First-principles data

C_i near the SiO₂/4H-SiC(11̄00) interface, 0.1 Å into the amorphous SiO2 from interface 1, bonded to 1 C + 1 O + 1 Si at charge +2, bonded to 1 C + 3 Si at charge -2
functional: hybrid DFT (HSE06)
remark: one site in one model; a metastable level; this method missed its lab check; includes rebonding
fixed-geometry +2 → +1 level above the valence-band edge of 4H-SiC: 2.37 eV
E(q = +1, geometry of q = +2) − E(q = +1, relaxed geometry): 1.35 eV
fixed-geometry +1 → +2 level above the valence-band edge of 4H-SiC: -0.18 eV
E(q = +2, geometry of q = +1) − E(q = +2, relaxed geometry): 1.20 eV
configuration-coordinate difference ΔQ between the +2 and +1 charge states: 9.3 amu^½ Å